Simulation summary

Compound & Space group & Case & Functional & Result \\
\hline
SbAs$_3$Te$_6$ & P2$_1$/m & - & r²SCAN+D3(BJ) & lattice constant a 12.10 Å; lattice constant b 4.081 Å; lattice constant c 13.21 Å \\
CuFeSb & R3m & - & PBEsol & lattice constant a 4.060 Å; lattice constant c 19.86 Å \\
MgPd$_4$Zn$_3$ & P4/mmm & $\mathrm{Pb_{Mg}}$, 25% Pb & r2SCAN & lattice constant a 4.098 Å; lattice constant c 6.956 Å; mean distance from the doped site to its 12 nearest neighbours 2.841 Å; change in volume per atom 2.206 % \\
SrAuBi & P6$_3$/mmc & $\mathrm{As_{Bi}}$, 1 in 8 & r2SCAN & lattice constant a 4.809 Å; lattice constant c 8.809 Å; mean distance from the doped site to its 3 nearest neighbours 2.583 Å; change in volume per atom -2.100 % \\
MgCdSSe & Cm & $\mathrm{Na_{Mg}}$ (next to 1 S and 3 Se), 1 in 8 & r2SCAN & lattice constant a 15.55 Å; lattice constant b 4.172 Å; lattice constant c 7.220 Å; mean distance from the doped site to its 4 nearest neighbours 2.727 Å; change in volume per atom 1.068 % \\
post-perovskite magnesium metagermanate & - & $\mathrm{Mn_{Ge}}$, 1 in 6 & r2SCAN & lattice constant a 2.809 Å; lattice constant b 9.326 Å; lattice constant c 6.929 Å; mean distance from the doped site to its 6 nearest neighbours 1.906 Å; change in volume per atom -0.195 % \\
YAg$_5$ & F$\bar{4}$3m & - & r2SCAN & lattice constant a 7.755 Å \\
GaAgFr$_2$F$_6$ & Fm-3m, #225 & - & r2SCAN & lattice constant a 8.903 Å \\